Calculated properties

formula & space group & theory & nearest neighbours (Si–Se) [Å] & nearest neighbours (Cu–Se) [Å] & nearest neighbours (Sr–Se) [Å] \\
\hline
SrCu2SiSe4 & I222 & r²SCAN & 2.29 & 2.33 & 3.28 \\